DFT results

pristine Mo(110) compared with an amorphous Si3N4 surface carrying 4.3 NH2 and 4.3 NH groups per nm², initial uptake of Mo(CO)6 after the inhibitor aniline (100 Pa; a full layer wherever it stays), precursor pressure at the surface 10 Pa
functional: transition-state theory on r2SCAN+rVV10 (no better than guessing on published processes)
remark: this method missed its lab check on sticking probabilities; first steps on ideal surfaces, not a film's selectivity; one patch of a glass that a learned potential made; the slab has a lower form; this approach missed its lab check on selectivity; uptake on Mo(110) may be too low
lg of the substrate-to-substrate uptake rate ratio, Mo(110) divided by Si3N4, T = 150 °C: -4.9
lg of the substrate-to-substrate uptake rate ratio, Mo(110) divided by Si3N4, T = 250 °C: -4.6
lg of the substrate-to-substrate uptake rate ratio, Mo(110) divided by Si3N4, T = 350 °C: -4.4

amorphous InGaZnO_x (In/Ga/Zn molar ratio 2/1/1), O atom (neighbours Ga at 1.89 Å (which has 4 O), In at 2.14 Å (5 O), In at 2.15 Å (5 O); 2.33 Å from the defect) at an O vacancy holding one H (charge -1; as H on metal; the missing O was bonded to 1 In, 1 Ga and 1 Zn; nearest metals In at 2.2 Å, In at 2.6 Å, Ga at 3.3 Å, Zn at 3.6 Å and Ga at 3.8 Å)
functional: r2SCAN
remark: such values missed their lab check; a learned potential made the glass; it may ionize in a larger cell; metals trap two of the electrons, and in HSE06 such forms are almost never as stable as charge +1; includes a lasting rearrangement of the glass
¹⁷O quadrupole coupling constant (C_Q): 5.97 MHz
η (EFG): 0.45

amorphous InGaZnO4 of low density (5.53 g/cm³), Zn atom (neighbours O at 1.90, 1.98 and 2.05 Å; H at 1.63 Å; nearest metal In at 3.26 Å; 1.63 Å from the defect) at an O vacancy holding two H (charge 0; as two H on metals; the missing O was bonded to 1 In, 1 Ga and 1 Zn; nearest metals Zn at 2.6 Å, In at 2.6 Å, Ga at 2.7 Å, Zn at 2.9 Å and Zn at 3.2 Å)
functional: HSE06 on r2SCAN geometries
remark: such values missed their lab check; a learned potential made the glass
⁶⁷Zn quadrupole coupling constant (C_Q): -15.6 MHz
η (EFG): 0.84

gaseous Mo(CO)(NO)⁺, triplet, cation of: carbonyl(nitrosyl)molybdenum
functional: B2GP-PLYP-D3(BJ)//ωB97X-D3(BJ)
remark: the singlet is spin-contaminated, so the true gap may differ much
Eel(S = 0) − Eel(S = 1): 0.08 eV

an O vacancy near the interface of monoclinic HfO2(001) on amorphous SiO2, 3.4 Å into the monoclinic HfO2 from interface 1, at a site bonded to 3 Hf
functional: HSE06
remark: one site in one model; the defect moves or rebonds away from this site
net spin magnetic moment in charge state +2: 0.00 μ_B
minimum Hf–Hf distance across the vacancy (q = +2): 3.33 Å

Si36N22C28H54 model of a-SiCN:H at 39 at% H, reaction Si-C + HBr → Si-Br + H-C of one molecule with one Si-C bond, at one 1.89 Å bond picked for a low transition state, with the attacked Si bonded to 1 H, 2 N and 1 C, and the leaving C to 1 H and 3 Si at angles of 99°, 112° and 124° to the bond
functional: transition-state theory on r2SCAN+rVV10
remark: not checked against measurements; the glass is a bond-switching model; the highest of 2 saddles; no tunnelling or back reaction
pre-exponential factor including the ZPE term at 900 °C (log10 of the value in s⁻¹): 12.8

H-covered 4H-SiC(000-1) with bilayer steps, apart from the reacting sites, reaction Al(CH3)3(g) → Al(CH3)2* + CH3* (dissociative adsorption; Al(CH3)2 goes to the C atom and CH3 to the Si atom) at an atom of a step's edge and a top atom bonded to it (bare Si and bare C), A = 2.62 nm² per surface cell
functional: ωB97M-V//r2SCAN+rVV10
remark: not checked against measurements
adsorption energy before reaction, E(adsorbed) − E(separated): -1.73 eV
reaction energy from separated reactants to product: -3.47 eV

M-phase (P21/c) HfO2 (010) film with 3 layers of metal ions and vacuum on both sides, without adsorbed species
functional: r2SCAN on r2SCAN+rVV10 geometries
remark: not checked against measurements; it may have no barrier to the lower form; only metastable
surface energy (mean of both faces): 2.29 J m⁻²
energy above the bulk monoclinic (P21/c) polymorph: 1252.5 meV per cation
unsigned vacuum potential jump ΔV_vac between opposite faces: 0.00 eV